First-principles data

β-Si3N4(0001) with 6.0 NH2/nm² and 6.0 NH/nm², band of the symmetric N-H stretch of weakly hydrogen-bonded NH2 bonded to Si (4 modes per cell) at the reacting site before the step Ru(chd)(CO)3 → Ru(chd)(CO)2* + CO (chd = 1,3-cyclohexadiene), slab model with a cell area of 1.5 nm² by r2SCAN+rVV10 (remark: such values missed their lab check in r2SCAN+rVV10; rough for a hydrogen-bonded group) -> anharmonic wavenumber (Morse estimate) 3339 cm-1